## ordered Ta0.5Nb0.5C (Cm, #8), same cell size and shape as TaNbN2
revTPSS results
calculated band gap: 0.00 eV

## Ga2Co3Mn (P-3m1, #164), uniaxially strained by +2.4% along [1-100]
DFT (PBEsol) results
volume: 11.4 Å³/atom

## CrAsS2 (C2/m, #12), same cell size and shape as CrSbS2
r2SCAN meta-GGA results
density of states within about 0.4 eV of the Fermi level: 0.279 states/eV per atom
largest spin moment on one atom: 2.869 μB

## HfBaP2 (R-3m, #166)
rev-vdW-DF2 results
density of states within about 0.2 eV of the Fermi level: 0.176 states/eV per atom
mean Fermi velocity: 5.240 10⁵ m/s

## MnCuO2 (P-1, #2), uniaxial [100] strain of +2%, laterally clamped
vdW-DF2 results
calculated band gap: 0.63 eV

## cobalt digermanide (C2/m, #12)
DFT (PBEsol) results
volume: 14.1 Å³/atom

## rhombohedral potassium niobate (R3m, #160), +0.75% shear deformation between [11-20] and [1-100]
DFT-LDA results
mean electron mass: 0.43 m_e

## Cu8PtMn2 (C2/m, #12)
DFT (PBEsol) results
remark: not the ground state
energy of formation: 0.05 eV/atom

## ordered Ba0.5Ca0.5Cu2O3 (Pmm2, #25)
DFT (PBEsol) results
volume: 13.4 Å³/atom

## ordered Mg2Zr0.5Ti0.5O4 (P-1, #2)
r²SCAN-L results
remark: doubtful: it includes the strain energy of another functional's geometry
energy of formation: -3.05 eV/atom

## Co4Ir2MoTa (Cmmm, #65), uniaxially strained by +1.5% along [001]
r2SCAN meta-GGA results
density of states within about 0.2 eV of the Fermi level: 0.451 states/eV per atom
spin polarisation near the Fermi level: -36.39 %
largest spin moment on one atom: 0.888 μB

## KNaMnH6 (P42/mmc)
r2SCAN meta-GGA results
remark: doubtful: it includes the strain energy of another functional's geometry
energy relative to the F-43m order: 0.910 meV/atom

## Mg6NAsBi2 (Fm-3m)
r2SCAN meta-GGA results
volume: 20.5 Å³/atom

## FeMnSe3 (P21/m)
DFT-LDA results
net moment: 0.70 μB/atom

## Fe3PtNi2 (Pmma)
SevenNet-0 (machine-learned potential) results
volume: 12.1 Å³/atom

## AuCdTi4 (Pmmn, #59)
GAM results
density of states within about 0.4 eV of the Fermi level: 0.951 states/eV per atom

## MnFe3Co2Pt4 (Pmm2)
HSE03 results
net moment: 1.98 μB/atom

## Zn5CdSSe5 (P3m1, #156), uniaxial [11-20] strain of -2.4%, laterally clamped
MACE-MPA-0 (machine-learned potential) results
energy relative to the unstrained cell: 4.085 meV/atom
uniaxial stress, positive in tension: -2.296 GPa

## PtCoTi4 (P4/mmm, #123)
DFT (PBEsol) results
calculated band gap: 0.00 eV

## C10H10FeN4O10 (P-1, #2), P = 3 GPa
PBEsol+DMFT results
largest lasting moment of a d shell in the paramagnet: 3.853 μB
largest instantaneous moment of a d shell: 3.875 μB

## Al4CuPt3 (Pmmm, #47)
PET-OMat-S (machine-learned potential) results
volume: 14.4 Å³/atom

## AlPt2 (Pnma, #62), +1.2% isotropic strain within the (010) plane
DFT (PBEsol) results
volume: 14.6 Å³/atom

## RuAsSe (P21), +2% biaxial strain in the (001) plane
HSE06 hybrid DFT results
longest distance from Se to its first shell of neighbours: 2.599 Å
strain normal to the (001) plane: -0.931 %

## Pd4CoY5 (P4/mmm, #123)
HSE06 hybrid DFT results
density of states within about 0.2 eV of the Fermi level: 0.481 states/eV per atom
spin polarisation near the Fermi level: -3.33 %
largest spin moment on one atom: 1.723 μB

## AgTi (Pm-3m, #221)
AM05 results
bulk modulus: 123 GPa

## AlCu (R-3m, #166)
SCAN results
remark: doubtful: it includes the strain energy of another functional's geometry
energy relative to the Cmcm structure: 96.17 meV/atom

## WTa2Ge2 (P4/mbm, #127)
DFT (PBEsol) results
remark: without LO-TO splitting
top optical phonon: 286 cm-1

## sulfur (C2/m, #12), P = 4 GPa
QSGW results
calculated smallest direct gap: 1.847 eV

## Pd3FePt4 (P4/mmm)
DFT (PBEsol) results
lowest optical phonon at the zone centre (negative if imaginary): 45.68 cm⁻¹

## CsBaP (F-43m)
SCAN+rVV10 results
hole mass (harmonic mean over directions): 1.031 m_e
median energy of the optical transitions: 3.477 eV

## Cu2TiSc (P4/mmm, #123)
PET-OMat-S (machine-learned potential) results
elastic constant C44: 49.38 GPa
Poisson's ratio (Hill average): 0.339
longitudinal speed of sound in a polycrystal: 5.104 km/s
transverse speed of sound in a polycrystal: 2.520 km/s
elastic Debye temperature: 335.1 K

## NiCo3Zr2 (R-3m, #166), +1.5% isotropic strain within the (10-10) plane
HSE06 hybrid DFT results
calculated band gap: 0.00 eV